First-principles data

* first transition state in the aqueous cleavage of the Ge-F bond of [GeF5-F]²⁻ by water, 3 further explicit waters, in pure water, dissociative path; at this point: Ge-F breaks: B3LYP-D4/C-PCM (remark: continuum solvation is poor at so high a charge) interatomic distance r(Ge-F) for the bond to the departing group 3.258 angstrom, modulus of the imaginary frequency ω_i 68 cm⁻¹
* gaseous GeF3I⁺, doublet, cation of: trifluoroiodogermane: ωB97X-D3(BJ) central atom–ligand distance d(Ge–F) 1.679 angstrom, Ge–I interatomic distance 2.589 angstrom, smallest angle between two Ge–F bonds at the same Ge atom 114 degrees, widest F–Ge–F angle 115 degrees, smallest F–Ge–I valence angle 101 degrees, largest F–Ge–I bond angle 106 degrees